Calculated properties

compound, symmetry, system, functional, result, measured
fcc Ti, -, -, r2SCAN, bulk modulus 113 GPa, "Ti (hcp, P63/mmc): bulk modulus = 107 GPa (polycrystal)"
GeZnO2, P3m1, -, r2SCAN, volume 15.3 Å³ per atom, -
orthorhombic ordered Pb2GeSe2Te0.5S0.5, "Amm2, no. 38", -, PBEsol, hole mass (harmonic mean over directions) 0.211 m_e, -
rhombohedral Rb2Na2PCl, "R-3m, no. 166", -, PBE, formation energy -0.64 eV per atom, -
rhombohedral TiNbN2, "R-3m, no. 166", -, PBE, density of states within about 0.2 eV of the Fermi level 0.436 states/eV per atom; mean Fermi velocity 7.107 10⁵ m/s, -
tetragonal HfNb3O8, "P-42m, no. 111", -, PBEsol, volume 10.6 Å³ per atom, -
Ge3Si13, Pm, -1.5% biaxial strain in the (001) plane, PBE, longest distance from Ge to its first shell of neighbours 2.429 Å; strain normal to the (001) plane 0.632 %, -
orthorhombic TiVSi4, "Amm2, no. 38", -, SevenNet-0 (machine-learned potential), volume 13.6 Å³ per atom, -
Cd8S5Se3, P3m1, -, PBE+D3(BJ), formation energy -0.62 eV per atom, -
rhombohedral Ga4Al3PAs6, "R3m, no. 160", at 1.5 gigapascals, PBEsol, change in volume -1.957 %, -
monoclinic LiSbS2, "C2/c, no. 15", -, PBEsol, calculated band gap 0.00 eV, -
monoclinic HfMoO5, "Pm, no. 6", at 2.5 gigapascals, r2SCAN, volume 12.8 Å³ per atom, -